DFT results

At the r2SCAN meta-GGA level, O interstitial in amorphous In-Zn-O (In:Zn = 1:5) (at a site where it rests at charge 0 as a peroxide ion, with O bonded to In at 2.13 Å, In at 2.44 Å, and O bonded to Zn at 1.97 Å, Zn at 2.07 Å, In at 2.22 Å, Fermi level at the conduction band minimum, against ½O2) (remark: a learned potential made the glass; not checked against measurements, and a related check on crystals missed; one site in one model) shows a formation energy of the defect in the 0 charge state of 0.65 eV and a formation energy of the defect in the -2 charge state of -0.97 eV.

At the rev-vdW-DF2 level, CH3C(C)CCH3* → CH3C(C)CCH2* + H* on Ru(0001) shows a length of the breaking C-H bond in the transition state of 1.55 Å, an abs(ν_imag) at the TS, rigid slab of 909 cm^-1, a net Bader charge of the adsorbate at the transition state of -0.82 e and a zero-point energy contribution to the forward activation barrier of -0.13 eV.

According to DD-PBE0, the F_O defect in amorphous In2O3 (E_F = E_C, relative to ½F2 and ½O2, O site with In neighbors at 2.12, 2.12, 2.18 and 2.25 Å in the pristine host) (remark: a learned potential made the glass; not checked against measurements; one site in one model) has a formation energy of the defect in the +1 charge state of -0.92 eV.

At the DD-r2SCAN level, a pair made of a Cl atom occupying a C lattice site and F in an interstitial position (Cl_C–F_i) in 4H-SiC (lowest-energy configuration for each charge state) (remark: not checked against measurements) shows a lowest principal value of the elastic dipole tensor for q = +1, E_F = E_VBM (positive = expansive) of 23.2 eV, an intermediate principal double-force moment of the defect (elastic dipole, positive = expansive), charge +1, Fermi level at the top of the valence band of 27.7 eV and a largest principal value of the elastic dipole tensor in charge state +1 with the Fermi level at the VBM (positive for lattice expansion) of 32.9 eV.

According to rev-vdW-DF2, a 3-atom W cluster on α-cristobalite SiO2(101) with 4.9 NH2 per nm² (unreacted with the surface) (remark: the same calculation in r2SCAN+rVV10 missed its lab check; may include a change of the surface itself; rests on an intact structure that is metastable against reacting with the surface; the surface is metastable, as it has a lower form) has an energy of the heaped or upright form less the flat-lying form of -0.73 eV.

According to DFT (PBEsol), magnesium at the Σ5 (210)[001] symmetric tilt grain boundary in fcc iridium (areal solute density 1/0.83 nm⁻²) (remark: only its sign in r2SCAN was checked against measurements; the fracture surfaces are metastable) has a change in Griffith work of interfacial separation per solute atom (Rice-Wang, negative if embrittling), solute at the energetically preferred site on either fracture surface of -1.38 eV.

According to DFT-LDA, R-type 2L-MoSe2 in a sliding-induced stacking transition from AbA BcB to AbA CaC (P = 2 GPa along the layer normal, ABC notation starting at the bottom, uppercase for anion sites) (remark: not checked against measurements) has a Frenkel-Kontorova shear soliton energy of 1.377 eV/nm, a line energy of a tensile domain wall in the Frenkel-Kontorova model of 2.190 eV/nm and a tensile domain wall width (Frenkel-Kontorova model) of 4.16 nm.

According to HSE06 ΔSCF, a Si atom (bonded to 5 O at 1.65 to 1.81 Å; 1.8 Å from the defect's centre; 3.6 Å into the amorphous SiO2 from the interface) at an O dangling bond (backed by one Si) (charge -1; 4.0 Å into the amorphous SiO2 from the interface) in a stack of SiO2 film on the Si(001) substrate (remark: atoms' shifts narrowly missed their lab check; one small model of the interface; the frozen core made Si's shifts 12% too large in test molecules; includes this model's interface dipole) has a Si 2p binding energy shift with respect to the average in the interior of defect-free silicon of 3.00 eV.

At the r2SCAN meta-GGA level, an O atom (bonded to 3 Ga; 3.68 Å from the defect) at an O vacancy (charge +2; the missing O was bonded to 3 Ga; nearest metals Ga at 2.4 Å, Ga at 2.5 Å, Ga at 2.6 Å, Ga at 3.5 Å and Ga at 3.5 Å) in amorphous Ga2O3 (remark: such values missed their lab check; a learned potential made the glass; includes a lasting rearrangement of the glass) shows a NQCC C_Q for ¹⁷O of 3.73 MHz and an asymmetry parameter η of the electric field gradient tensor of 0.17.

At the r2SCAN+rVV10 level, one Ne atom in amorphous SiOCN network in which 11% of the atoms are hydrogen (simulation cell Si40O40N18C10H14) (most stable site in a single supercell, center 2.91 Å from the nearest unperturbed host atom, shortest guest–host distance d(Ne–H) = 2.91 Å, static) (remark: the glass is a bond-switching model) shows a rigid-host harmonic ω_max of the guest of 60 cm^-1 and a rigid-host harmonic frequency ω of guest mode 2 (in descending order of frequency) of 40 cm^-1.

According to LAK on r2SCAN geometries, an O atom (bonded to 2 Ga and 1 Zn; to 3 Ga and 1 Zn without the defect; 2.08 Å from the defect) at an O vacancy holding two H (charge +2; as one H on metal and a hydroxyl; the missing O was bonded to 3 Ga; nearest metals Ga at 1.8 Å, Ga at 1.9 Å, Ga at 2.2 Å, Ga at 3.4 Å and Ga at 3.7 Å) in Ga-Zn-O in the amorphous phase (Ga:Zn at. ratio 5:1) (remark: such values missed their lab check; a learned potential made the glass) has a NQCC C_Q for ¹⁷O of 5.93 MHz.

At the r2SCAN (VASP) level, As_N at the (111) intrinsic stacking fault in AlN (#216) (charge state 0, relative to its bulk site) (remark: not checked against measurements) shows a site energy E_site in hexagonal (ABA) stacking at a distance of 0.3 Å from the central plane of the fault in the anion-face direction of 0.265 eV, a site energy ΔE in a hexagonal (h) stacking environment, 2.2 Å from the centre of the planar defect towards the cation-terminated face of 0.137 eV, an E_site (cubic stacking, 2.8 Å from the fault midplane toward the anion face) of 0.069 eV, an E_seg (cubic stacking, 4.7 Å from the fault midplane toward the cation face) of -0.057 eV and an E_seg (cubic stacking, 12.3 Å from the fault midplane toward the cation face) of 0.006 eV.

At the harmonic transition-state theory on rev-vdW-DF2 level, COH(ads) → OH(ads) + C(ads) on mixed-terminated (Co/Si) CoSi(100) (remark: this method missed its lab check on barriers) shows a log10 of the forward rate constant in s⁻¹ at 200 °C of 2.7, a log10 of the forward rate constant in s⁻¹ at 300 °C of 4.4 and a log10 of the forward rate constant in s⁻¹ at 400 °C of 5.6.

At the LAK on r2SCAN geometries level, an In atom (neighbours O at 2.08, 2.08, 2.12 and 2.14 Å; H at 1.82 Å; nearest metal Zn at 3.28 Å; 1.82 Å from the defect) at an O vacancy holding one H (charge +1; as H on metal; the missing O was bonded to 3 In; nearest metals In at 2.1 Å, In at 2.1 Å, In at 2.1 Å, Ga at 3.5 Å and In at 3.8 Å) in a-In–Ga–Zn–O with cation ratio In:Ga:Zn = 3:1:1 (remark: such values missed their lab check, which had only other elements; a learned potential made the glass) shows a ¹¹⁵In NMR quadrupolar coupling parameter C_Q of 328 MHz and an asymmetry parameter η of the electric field gradient tensor of 0.12.

According to r2SCAN+rVV10, a surface O atom (bonded to 2 Al, and to Si of the adsorbate; 0.2 Å above the adsorbate-free surface's top heavy atom) beside intact adsorbed SiH2(NEt2)2 on bare (0001) surface of α-Al2O3 (coverage = 0.73/nm2) (remark: partly dissociated, with a bond stretched by over 18%) has an O-Al bond length (min) of 1.85 Å, a maximum bond distance r_max(O–Al) of 1.94 Å and an O–Si bond length to the adsorbate of 1.74 Å.

According to LAK on r2SCAN geometries, an O atom (bonded to 1 Ga and 2 Zn at 1.81 to 2.00 Å) in a-In–Ga–Zn–O with cation ratio In:Ga:Zn = 1:1:2 (quenched sample no. 3, free of defects) (remark: such values missed their lab check; a learned potential made the glass) has a NQCC C_Q for ¹⁷O of 3.86 MHz.

At the transition-state theory on HSE06-D3(BJ)//r2SCAN+rVV10 level, the reaction O-H* + HfCl4 → O-HfCl3* + HCl at a full inhibitor layer of HCOOH (bound by HCOOH + OH* → CHO2* + H2O; 6.7 per nm²), less one molecule per cell, on amorphous HfO2 with 6.7 OH per nm² (1.19 nm² cell, gas at 10 Pa) (remark: not checked against measurements; from a constrained structure, not a true saddle; one patch of a glass that a learned potential made; with estimated vibrations) shows a log k (base 10, k in s⁻¹) for the surface reaction from the adsorbed state at 250 °C of -10.3.

At the PBEsol on r2SCAN+rVV10 geometries level, perovskite CaTiO3 ((001) film at +1% biaxial strain, space group P1, pseudocubic axes a ≤ b) (remark: this method missed its lab check) shows an optical dielectric constant ε_opt (E ∥ a) of 6.11, an optical dielectric constant along the b axis of 6.14 and a high-frequency relative permittivity parallel to the c axis of 6.25.

According to HSE06 hybrid DFT, wurtzite AlN co-doped with Si on 8.33% of cation sites and C on 8.33% of anion sites (zero stress, one Al44Si4C4N44 special quasirandom structure (SQS)) has a clamped static relative permittivity perpendicular to the c axis of 8.04 and a c-axis static dielectric constant, strain-clamped of 9.64.

According to rev-vdW-DF2, the reaction CH3C* → CH2C* + H* on Al-terminated RuAl(100) has a length of the breaking C-H bond in the transition state of 1.85 Å, an abs(ν_imag) at the TS, rigid slab of 514 cm^-1, a net Bader charge of the adsorbate at the transition state of -2.02 e and a zero-point energy contribution to the forward activation barrier of -0.14 eV.

According to r2SCAN+rVV10 on r2SCAN geometries, cleavage through a sheet of Os on Cu sites in the (111) plane of Cu (Fm-3m) (4.52 Os per nm² or 1 per 4 primitive cells of the plane, neutral cell, cut between atomic planes 2.06 Å apart) (remark: not checked against measurements) has an ideal work of separation to form two relaxed surfaces of 4.12 J/m².

At the r2SCAN+SOC + Boltzmann transport level, NiAs-type SnIr (#194) (remark: the same calculation in r2SCAN missed its lab check) shows an electron mean free path λ along a at 295 K, from the ρλ product and the phonon-limited resistivity of 10.2 nm, a c-axis electron mean free path at 295 K, ρλ/ρ_ph of 7.06 nm, a current-weighted average electronic mean free path in the a direction at 295 K of 10.8 nm and a current-weighted average electronic mean free path in the c direction at 295 K of 8.67 nm.

At the r2SCAN meta-GGA level, Zr-substituted ZnO (P63mc, Zn-site dopant fraction 6.25%, dopant concentration 2.6×10²¹ cm⁻³) (periodic neutral impurities, r2SCAN lattice of the undoped host, spin-orbit coupling neglected) (remark: the same calculation in HSE06 missed its lab check) shows an E_F relative to the VB edge of 3.356 eV, an optical band gap widening of 2.469 eV, an optical effective mass of the conduction electrons of 0.740 m_e and an unscreened plasma energy ħω_p of 3.14 eV.

At the r2SCAN with HSE06 band edges level, a Ca atom occupying a Sn lattice site (Ca_Sn) in inverse spinel SnZn2O4 (#91) shows a ZPL position for hole capture by a center of charge -2 of 1.67 eV, a Franck-Condon shift d_FC for capture of a hole by a center of charge -2 of 0.35 eV, an average phonon energy for hole capture in charge state -2 of 55 meV, a lower bound on the HR factor for hole capture at charge -2 of 6.4, a classical barrier ΔE_b for non-radiative hole capture in the -2 charge state of 1.24 eV and a FWHM at 300 K of the luminescence from hole capture by a centre of charge -2 of 0.37 eV.

At the B2GP-PLYP-D3(BJ)//ωB97X-D3(BJ) level, the gas-phase dissociative ionization e⁻ + EtCOOH → CH3CH2CO2⁺ (rearranged) + H + 2 e⁻ (parent molecule: propionic acid) (remark: this method's mean absolute error is over its lab check's limit) shows a 0 K thermochemical limit for the reaction of 11.54 eV.

At the optB88-vdW//r2SCAN+rVV10 level, the reaction N-H* + Ru(tmm)(CO)3 → N-Ru(CO)3(tmm·H)* (Ru(tmm)(CO)3 = tricarbonyl(trimethylenemethane)ruthenium) at a full inhibitor layer of butanoic acid (bound by nPrCOOH + NH2* → C4H7O2* + NH3; 4.3 per nm²), less one molecule per cell, on a-Si3N4 with 4.3 NH2/nm² and 4.3 NH/nm² (simulation cell cross-section 1.16 nm²) (remark: not checked against measurements; its edge-sharing tetrahedra may be unusually reactive; one patch of a glass that a learned potential made; the slab has a lower form) shows an energy change of reaction from isolated reactants to adsorbed products of 1.21 eV.

According to optB88-vdW//rev-vdW-DF2, the cyclo-C(CH3)(O)CHCHCHCH adsorption structure on Rh(211) (remark: the same calculation in rev-vdW-DF2 missed its lab check) has a formation energy w.r.t. CH4(g) + H2O(g) + H2(g) of 4.88 eV.

According to DFT (PBEsol), the band of the wag of NH2 bonded to Si (mixed with the Si-N stretch of NH2 bonded to Si; the higher in wavenumber of 2 such; one mode per cell) at the reacting site after the step N-H* + MoO2Cl2 → N-MoO2Cl* + HCl on 2×1-reconstructed (100) face of silicon with each row consisting of identically oriented NH2–Si–Si–H dimers (supercell cross-section 1.2 nm²) (remark: the product may have lower forms) has a harm. freq. of 646 cm^-1.

At the PBEsol (partly with r2SCAN force constants) + T-matrix and Boltzmann transport level, Ge on Sb's site in zinc-blende GaSb (F-43m) (charge -1, no free-carrier scattering, 1e20 defects/cm³) (remark: the same calculation in r2SCAN missed its lab check on dopants that give free carriers; the defect's scattering is probably a little low; the host's gap nearly or wholly closes in this functional) shows a LTC at 300 K with a 20 nm boundary MFP of 3.81 W m-1 K-1, a LTC at 300 K with a 100 nm boundary MFP of 8.35 W m-1 K-1 and a LTC at 300 K with a 1000 nm boundary MFP of 16.8 W m-1 K-1.

At the transition-state theory on r2SCAN+rVV10 level, the reaction MoO2Cl2 → MoOCl2* + O* at a full inhibitor layer of butylamine (bound by BuNH2 → C4H10N* + ½ H2; 5.9 per nm²), less one molecule per cell, on bare (110) face of molybdenum (10 Pa gas pressure, 1.54 nm² cell) (remark: not checked against measurements; from a constrained structure, not a true saddle; the adsorbed precursor is ionized, so this holds only at about one per cell; the top may be a constrained point on the way into the layer; with estimated vibrations) shows an Arrhenius activation energy of the reaction from the adsorbed state at 400 °C of 0.21 eV, a log10(ν / s⁻¹) of the reaction out of the adsorbed state at 400 °C of 12.2 and a log k (base 10, k in s⁻¹) for the surface reaction from the adsorbed state at 400 °C of 10.6.

According to transition-state theory on optB88-vdW//r2SCAN+rVV10 (no better than guessing on published processes), the initial uptake of tricarbonyl(trimethylenemethane)ruthenium after the inhibitor N,N-dimethylaniline (100 Pa; a full layer wherever it stays) on bare Ru(0001) versus methylated amorphous SiO2 (a model of SiOCH), with 2.8 Si-CH3 and 1.4 OH per nm² (precursor pressure of 10 Pa) (remark: r2SCAN+rVV10 missed its lab check on sticking probabilities; first steps on ideal surfaces, not a film's selectivity; one patch of a glass that a learned potential made; the limits are for a further step that takes 1 s or no time; the slab may have a lower form; this approach missed its lab check on selectivity; uptake on Ru(0001) is rough; uptake on SiOCH may be too low) has a lower limit of the common logarithm of the Ru(0001)-to-SiOCH uptake-rate ratio at 250 °C of -5.3, a lower limit of the common logarithm of the Ru(0001)-to-SiOCH uptake-rate ratio at 350 °C of -4.5, an upper limit of log10 of the uptake rate on Ru(0001) over that on SiOCH at 250 °C of -3.6 and an upper limit of log10 of the uptake rate on Ru(0001) over that on SiOCH at 350 °C of -1.0.

According to HSE06 on r2SCAN geometries, substitutional P solute on the S site at the (0001) deformation fault (I2) in CdS (#186) (in the q = -1 charge state) (remark: not checked against measurements) has a dopant segregation energy at the site closest to the fault plane, taken from the side of the polar fault with the lower dopant energy, negative values meaning segregation is favored of 0.025 eV and a dopant segregation energy at the most favorable site near the fault, taken from the side of the polar fault with the lower dopant energy, negative values meaning segregation is favored of -0.004 eV.